compound & symmetry & system & theory & remark & isotropic part of the ¹¹⁵In hyperfine interaction [MHz] & anisotropic ¹¹⁵In hyperfine interaction constant b (A∥ = a + 2b) [MHz] \\
\hline
bixbyite In2O3 & #206 & defect pair of Sn substituting for In and an In vacancy defect, charge -1, spin 1/2, on the In site with 6 O at a mean 2.18 Å and the In site with 6 O at a mean 2.19 Å, about C1 symmetry, nucleus: In with 6 O at 2.12 to 2.23 Å, 4.7 Å from the atom with the most spin & r2SCAN on HSE06 geometries & this charge is never the stable one; the isotropic part lacks core polarization & -26.1 & 1.01 \\